Calculated properties

## Cs1 Cu2 Nb1 Te4 [Pna2_1]
r²SCAN+rVV10 results
modulus of the niobium nuclear quadrupole coupling e²Qq/h: 13.6 MHz
highest ν_NQR(Nb): 2.26 MHz

## Al1 Cu1 Hf1 [Imm2]
r2SCAN results
modulus of the aluminum nuclear quadrupole coupling e²Qq/h: 8.48 MHz
highest ν_NQR(Al): 2.54 MHz